First-principles data

With PBE0-D3(BJ), we obtain for the gas-phase reaction TaCl5(py) → TaCl5 + pyridine (py: pyridine) an initial-state Ta-N bond length for the ligand that is lost of 2.347 Å, an overall Wiberg-Mayer bond order between the leaving ligand and the rest of the complex of 0.36, a relaxed force constant of the dissociating bond of 106 N/m, a Q_Bader(L), L = leaving ligand, reactant geometry of 0.12 e and an electronic bond dissociation energy without fragment relaxation of 168 kJ/mol.
With PBE0-D3(BJ), we obtain for the gas-phase reaction TaCl4(NH2) → TaCl4 + NH2 an initial-state Ta-N bond length for the ligand that is lost of 1.941 Å, an overall Wiberg-Mayer bond order between the leaving ligand and the rest of the complex of 1.16, a relaxed force constant of the dissociating bond of 405 N/m, a Q_Bader(L), L = leaving ligand, reactant geometry of -0.43 e and an electronic bond dissociation energy without fragment relaxation of 433 kJ/mol.